{"compound": "L12 Ni3Mn", "system": "constrained to the Ni3Pd lattice", "method": "DFT (LDA)", "remark": "doubtful", "mean carrier speed at the Fermi energy [10⁵ m/s]": 2.033}
{"compound": "α-NiS", "space_group": "P63/mmc", "method": "AM05", "remark": "doubtful", "mean carrier speed at the Fermi energy [10⁵ m/s]": 3.540}
{"compound": "SrCaZnGa", "space_group": "F-43m", "system": "constrained to the SrCaMgGa lattice", "method": "OFR2", "remark": "doubtful", "mean carrier speed at the Fermi energy [10⁵ m/s]": 6.076}
{"compound": "Mo2SiGe", "space_group": "Amm2", "method": "LAK", "remark": "doubtful", "mean carrier speed at the Fermi energy [10⁵ m/s]": 3.271}
{"compound": "CaZnSi2", "space_group": "R-3m", "method": "hybrid DFT (HSE06)", "mean carrier speed at the Fermi energy [10⁵ m/s]": 7.808}
{"compound": "ordered Ba0.5Sr0.25Ca0.25", "space_group": "Cmmm", "method": "rSCAN", "remark": "doubtful", "mean carrier speed at the Fermi energy [10⁵ m/s]": 2.460}
{"compound": "La2CoGa", "space_group": "R3m", "method": "DFT (PBEsol)", "mean carrier speed at the Fermi energy [10⁵ m/s]": 2.202, "shear modulus (VRH average) [GPa]": 15.89, "Young's modulus (Voigt–Reuss–Hill average) [GPa]": 41.67, "single-crystal elastic constant C11 [GPa]": 85.31, "single-crystal elastic constant C12 [GPa]": 60.85, "single-crystal elastic constant C13 [GPa]": 28.15}
{"compound": "L12 Ni3Ge", "space_group": "Pm-3m", "system": "biaxial ε∥ = -4.5%, (111) plane", "method": "DFT (LDA)", "mean carrier speed at the Fermi energy [10⁵ m/s]": 1.718, "elastic strain energy [meV/atom]": 75.13, "mean in-plane stress σ∥ (positive = tensile) [GPa]": -28.05}
{"compound": "ordered Ba0.75Ca0.25", "space_group": "P4/mmm", "method": "hybrid DFT (HSE06)", "remark": "doubtful", "mean carrier speed at the Fermi energy [10⁵ m/s]": 2.180}
{"compound": "V2MoFe", "space_group": "Fm-3m", "system": "constrained to the V2CrFe lattice", "method": "WC", "remark": "doubtful", "mean carrier speed at the Fermi energy [10⁵ m/s]": 2.715}
{"compound": "La2PdCu", "space_group": "Fm-3m", "method": "DFT (PBEsol)", "remark": "doubtful", "mean carrier speed at the Fermi energy [10⁵ m/s]": 3.792}
{"compound": "rock-salt WC", "method": "hybrid DFT (HSE06)", "remark": "doubtful", "mean carrier speed at the Fermi energy [10⁵ m/s]": 8.496}
{"compound": "ZrAgZn", "space_group": "P-6m2", "method": "DFT (LDA)", "mean carrier speed at the Fermi energy [10⁵ m/s]": 4.150}
{"compound": "HfZnIn2", "space_group": "P4/mmm", "method": "r2SCAN+rVV10", "remark": "doubtful", "mean carrier speed at the Fermi energy [10⁵ m/s]": 8.027}
{"compound": "SrPb2Bi", "space_group": "P4/mmm", "system": "biaxial ε∥ = +0.8%, (110) plane", "method": "LDA (VWN)", "mean carrier speed at the Fermi energy [10⁵ m/s]": 6.295}
{"compound": "WFe2Ni", "space_group": "P4/mmm", "system": "at p = 7.5 GPa", "method": "DFT (r2SCAN)", "mean carrier speed at the Fermi energy [10⁵ m/s]": 3.834, "spin polarization around the Fermi energy [%]": -54.16, "highest spin moment of any atom [μB]": 1.617}
{"compound": "CaTiPd2", "space_group": "P4/mmm", "system": "constrained to the CaTiNi2 lattice", "method": "MS-PBEl", "remark": "doubtful", "mean carrier speed at the Fermi energy [10⁵ m/s]": 3.573}
{"compound": "Mo2RhIr", "space_group": "Pmmm", "method": "PBEsol+SOC", "mean carrier speed at the Fermi energy [10⁵ m/s]": 5.798}
{"compound": "CeAu2Al", "space_group": "Fm-3m", "method": "DFT (r2SCAN)", "remark": "doubtful", "mean carrier speed at the Fermi energy [10⁵ m/s]": 4.005}
{"compound": "PdAg3", "space_group": "Pm-3m", "method": "vdW-DF3-opt2", "mean carrier speed at the Fermi energy [10⁵ m/s]": 9.081}
{"compound": "MgZrNi2", "space_group": "Amm2", "method": "HSEsol+SOC", "remark": "doubtful", "mean carrier speed at the Fermi energy [10⁵ m/s]": 3.700}
{"compound": "Ba3La", "space_group": "P-6m2", "system": "constrained to the Ba3Sr lattice", "method": "DFT (PBEsol)", "remark": "doubtful", "mean carrier speed at the Fermi energy [10⁵ m/s]": 1.833}
{"compound": "Sc2PtAg", "space_group": "P4/mmm", "method": "hybrid DFT (HSE06)", "mean carrier speed at the Fermi energy [10⁵ m/s]": 7.164}
{"compound": "CaZrCu2", "space_group": "P4/mmm", "method": "hybrid DFT (HSE06)", "remark": "doubtful", "mean carrier speed at the Fermi energy [10⁵ m/s]": 3.411}
{"compound": "NbGa", "space_group": "Cmcm", "system": "-1.5% biaxial strain in the (010) plane, other dimensions held", "method": "DFT (LDA)", "mean carrier speed at the Fermi energy [10⁵ m/s]": 4.731, "elastic strain energy [meV/atom]": 10.89, "mean in-plane stress σ∥ (positive = tensile) [GPa]": -6.999}
{"compound": "TlAs", "space_group": "P4/nmm", "method": "vdW-DF-cx", "mean carrier speed at the Fermi energy [10⁵ m/s]": 6.347}
{"compound": "Zn2Ga", "space_group": "P-3m1", "method": "WC", "mean carrier speed at the Fermi energy [10⁵ m/s]": 12.25}
{"compound": "YNiRh", "space_group": "P-6m2", "method": "BEEF-vdW", "mean carrier speed at the Fermi energy [10⁵ m/s]": 1.815, "shear modulus (VRH average) [GPa]": 40.18, "Young's modulus (Voigt–Reuss–Hill average) [GPa]": 107.4, "single-crystal elastic constant C11 [GPa]": 199.4, "single-crystal elastic constant C12 [GPa]": 126.7, "single-crystal elastic constant C13 [GPa]": 65.56}
{"compound": "LaPt3", "space_group": "Pm-3m", "method": "hybrid DFT (HSE06)", "remark": "doubtful", "mean carrier speed at the Fermi energy [10⁵ m/s]": 5.015}
{"compound": "Hf2RhNi", "space_group": "P4/mmm", "method": "HISS", "remark": "doubtful", "mean carrier speed at the Fermi energy [10⁵ m/s]": 4.731}
{"compound": "MgScZr", "space_group": "P3m1", "method": "hybrid DFT (HSE06)", "remark": "doubtful", "mean carrier speed at the Fermi energy [10⁵ m/s]": 2.255}
{"compound": "SrPdGa", "space_group": "P-6m2", "method": "BLYP", "remark": "doubtful", "mean carrier speed at the Fermi energy [10⁵ m/s]": 5.167}